{"compound": "Ba2SrWO6", "space_group": "Fm-3m", "system": "using the Ba2SrSeO6 cell parameters", "method": "DFT (r2SCAN)", "remark": "without LO-TO splitting", "highest phonon wavenumber at q = 0 (without LO–TO splitting) [1/cm]": 926}
{"compound": "Ti3TaNb2W3Al3", "space_group": "Imm2", "system": "under biaxial strain of +2% in the (001) plane, other dimensions fixed", "method": "PET-OMat-S+D3(BJ) (machine-learned potential)", "remark": "without LO-TO splitting", "highest phonon wavenumber at q = 0 (without LO–TO splitting) [1/cm]": 326}